transition-state theory on rev-vdW-DF2//r²SCAN+rVV10 gives the reaction O-H* + HfCp(NMe2)3 → O-Hf(NMe2)3* + CpH (HfCp(NMe2)3 = (cyclopentadienyl)tris(dimethylamido)hafnium) on hydroxylated monoclinic HfO2(-111), with 2.3 terminal OH and 2.3 bridging OH per nm² (1.31 nm² cell, gas at 10 Pa) (remark: this method missed its lab check on sticking probabilities; a lower path may exist; with estimated vibrations) a log10 of the net rate per site in s⁻¹ at 150 °C, ignoring competing reactions of -3.8, a log10 of the net rate per site in s⁻¹ at 250 °C, ignoring competing reactions of -3.9, a log10 of the net rate per site in s⁻¹ at 350 °C, ignoring competing reactions of -4.0 and a log10 of the net rate per site in s⁻¹ at 450 °C, ignoring competing reactions of -4.0.

transition-state theory on rev-vdW-DF2//r²SCAN+rVV10 gives the reaction [C6H6N]* + WOCl4 → Cl* + [C6H6N]WOCl3 at a full inhibitor layer of aniline (bound by aniline + OH* → C6H6N* + H2O; 4.5 per nm²) on amorphous Al₂O₃ with 7.2 OH/nm² (cell footprint 1.11 nm², gas pressure set to 10 Pa) (remark: not checked against measurements; from a constrained structure, not a true saddle; one patch of a glass that a learned potential made; the constraint may raise the top; the slab has a lower form; with estimated vibrations) a log10 of the net rate per site in s⁻¹ at 250 °C, ignoring competing reactions of -20.4, a log10 of the net rate per site in s⁻¹ at 400 °C, ignoring competing reactions of -15.9 and a log10 of the net rate per site in s⁻¹ at 550 °C, ignoring competing reactions of -13.0.

transition-state theory on rev-vdW-DF2//r²SCAN+rVV10 gives the reaction Ta(NMe2)5 → Ta(NMe2)4* + NMe2* (Ta(NMe2)5 = pentakis(dimethylamido)tantalum) at a full inhibitor layer of aniline (bound by aniline → C6H6N* + ½ H2; 5.4 per nm²) on clean Cu(111) surface (cell footprint 1.48 nm², gas pressure set to 10 Pa) (remark: not checked against measurements; a higher saddle may lie on the way; a product has no bond to the surface, and might desorb; a surface atom is drawn up, over an unknown barrier; an unconfirmed saddle; the product can fall back, so it assumes a further step that takes 1 s; with estimated vibrations) a log10 of the net rate per site in s⁻¹ at 150 °C, ignoring competing reactions of -35.3, a log10 of the net rate per site in s⁻¹ at 250 °C, ignoring competing reactions of -31.4 and a log10 of the net rate per site in s⁻¹ at 350 °C, ignoring competing reactions of -28.8.

transition-state theory on r²SCAN+rVV10 predicts that the reaction C8H17S* + H2O → OctSH + OH* at a full inhibitor layer of 1-octanethiol (bound by OctSH → C8H17S* + ½ H2; 5.7 per nm²) on clean Ru(0001) surface (cell footprint 1.57 nm², gas pressure set to 10 Pa) (remark: this method missed its lab check on layers' densities and losses; the loss may only thin the layer) has a log10 of the net rate per site in s⁻¹ at 150 °C, ignoring competing reactions of -23.5, a log10 of the net rate per site in s⁻¹ at 250 °C, ignoring competing reactions of -17.4, a log10 of the net rate per site in s⁻¹ at 350 °C, ignoring competing reactions of -13.2 and a log10 of the net rate per site in s⁻¹ at 450 °C, ignoring competing reactions of -10.4.

transition-state theory on rev-vdW-DF2//r²SCAN+rVV10 predicts that the reaction Hf(NMe2)4 → C8H23HfN4* + H* (by C-H scission; Hf(NMe2)4 = tetrakis(dimethylamido)hafnium) at a full inhibitor layer of (dimethylamino)trimethylsilane (bound by SiMe3(NMe2) → SiC4H12N* + CH3*; 1.1 per nm²) on clean WC(0001) (W-terminated) (cell footprint 0.88 nm², gas pressure set to 10 Pa) (remark: not checked against measurements; assumes that the H is carried off; from a constrained structure, not a true saddle; other bonds change too; with estimated vibrations) has a log10 of the net rate per site in s⁻¹ at 150 °C, ignoring competing reactions of -2.9, a log10 of the net rate per site in s⁻¹ at 250 °C, ignoring competing reactions of -3.7 and a log10 of the net rate per site in s⁻¹ at 350 °C, ignoring competing reactions of -4.2.

transition-state theory on r²SCAN+rVV10 gives the reaction TiBr4 → TiBr3* + Br* at a full inhibitor layer of aniline (bound by aniline → C6H6N* + ½ H2; 4.5 per nm²), less one molecule per cell, on bare TiN(100) surface (cell footprint 1.78 nm², gas pressure set to 10 Pa) (remark: not checked against measurements; from a constrained structure, not a true saddle; the product can fall back, so it assumes a further step that takes 1 s; the top may be a constrained point on the way into the layer; with estimated vibrations) a log10 of the net rate per site in s⁻¹ at 250 °C, ignoring competing reactions of -3.8, a log10 of the net rate per site in s⁻¹ at 400 °C, ignoring competing reactions of -5.8 and a log10 of the net rate per site in s⁻¹ at 550 °C, ignoring competing reactions of -7.1.

transition-state theory on rev-vdW-DF2//r²SCAN+rVV10 predicts that the reaction Si-H* + MoO2(acac)2 → Si-(MoO2(acac)2·H)* (MoO2(acac)2 = bis(acetylacetonato)dioxomolybdenum) on Si(100)-(2×1), with one H on each dimer atom (2.36 nm² cell, gas at 10 Pa) (remark: this method missed its lab check on sticking probabilities; a spin crossing wasn't calculated; the path was followed in a higher electronic state) has a log10 of the net rate per site in s⁻¹ at 150 °C, ignoring competing reactions of -4.5, a log10 of the net rate per site in s⁻¹ at 250 °C, ignoring competing reactions of -4.5, a log10 of the net rate per site in s⁻¹ at 350 °C, ignoring competing reactions of -5.8 and a log10 of the net rate per site in s⁻¹ at 450 °C, ignoring competing reactions of -6.9.

transition-state theory on r²SCAN+rVV10 gives the reaction O-H* + MoO2Cl2 → O-MoO2Cl* + HCl at a full inhibitor layer of phenol (bound by phenol + OH* → C6H5O* + H2O; 4.1 per nm²), less one molecule per cell, on amorphous SiO₂ with 4.1 OH/nm² (cell footprint 1.45 nm², gas pressure set to 10 Pa) (remark: not checked against measurements; one patch of a glass that a learned potential made; the slab has a lower form; with estimated vibrations) a log10 of the net rate per site in s⁻¹ at 250 °C, ignoring competing reactions of -9.8, a log10 of the net rate per site in s⁻¹ at 400 °C, ignoring competing reactions of -7.9 and a log10 of the net rate per site in s⁻¹ at 550 °C, ignoring competing reactions of -6.5.

transition-state theory on HSE06-D3(BJ)//r²SCAN+rVV10 gives the reaction O-H* + TiCl4 → O-TiCl3* + HCl at a full inhibitor layer of acetylacetone (enol) (bound by Hacac + OH* → C5H7O2* + H2O; 2.0 per nm²) on amorphous TiO₂ with 4.1 OH/nm² (cell footprint 1.46 nm², gas pressure set to 10 Pa) (remark: not checked against measurements; from a constrained structure, not a true saddle; one patch of a glass that a learned potential made; the products lie above the transition state; with estimated vibrations) a log10 of the net rate per site in s⁻¹ at 150 °C, ignoring competing reactions of 4.2, a log10 of the net rate per site in s⁻¹ at 250 °C, ignoring competing reactions of 4.2 and a log10 of the net rate per site in s⁻¹ at 350 °C, ignoring competing reactions of 4.2.

transition-state theory on HSE06-D3(BJ)//r²SCAN+rVV10 predicts that the reaction N-H* + Hf(NMe2)4 → N-Hf(NMe2)3* + HNMe2 (Hf(NMe2)4 = tetrakis(dimethylamido)hafnium) at a full inhibitor layer of 1,2-ethanedithiol (bound by ethanedithiol + NH2* → C2H5S2* + NH3; 3.4 per nm²), less one molecule per cell, on non-crystalline Si₃N₄ with 4.3 surface NH₂ and 4.3 surface NH per square nanometer (cell footprint 1.16 nm², gas pressure set to 10 Pa) (remark: not checked against measurements; its edge-sharing tetrahedra may be unusually reactive; one patch of a glass that a learned potential made; the reference layer relaxed to a lower form; the slab has a lower form; with estimated vibrations) has a log10 of the net rate per site in s⁻¹ at 150 °C, ignoring competing reactions of -20.0, a log10 of the net rate per site in s⁻¹ at 250 °C, ignoring competing reactions of -17.4 and a log10 of the net rate per site in s⁻¹ at 350 °C, ignoring competing reactions of -15.7.

transition-state theory on r²SCAN+rVV10 gives the reaction Ru(tmm)(CO)3 → C7H5O3Ru* + H* (by C-H scission; Ru(tmm)(CO)3 = tricarbonyl(trimethylenemethane)ruthenium) at a full inhibitor layer of aniline (bound by aniline → aniline*; 1.3 per nm²), less one molecule per cell, on clean Ir(111) surface (cell footprint 1.59 nm², gas pressure set to 10 Pa) (remark: not checked against measurements; assumes that the H is carried off; with estimated vibrations) a log10 of the net rate per site in s⁻¹ at 150 °C, ignoring competing reactions of 4.2, a log10 of the net rate per site in s⁻¹ at 250 °C, ignoring competing reactions of 4.2 and a log10 of the net rate per site in s⁻¹ at 350 °C, ignoring competing reactions of 4.1.

transition-state theory on optB88-vdW//r²SCAN+rVV10 gives the reaction InCp → C5H4In* + H* (by C-H scission; InCp = (cyclopentadienyl)indium) at a full inhibitor layer of (dimethylamino)trimethylsilane (bound by SiMe3(NMe2) → SiC5H14N* + ½ H2; 2.0 per nm²) on bare Mo(110) (1.54 nm² cell, gas at 10 Pa) (remark: not checked against measurements; a higher saddle may lie on the way; from a constrained structure, not a true saddle; the inhibitors move aside, over an unknown barrier; the top may be a constrained point on the way into the layer; with estimated vibrations) a log10 of the net rate per site in s⁻¹ at 150 °C, ignoring competing reactions of -1.6, a log10 of the net rate per site in s⁻¹ at 250 °C, ignoring competing reactions of -1.3 and a log10 of the net rate per site in s⁻¹ at 350 °C, ignoring competing reactions of -1.1.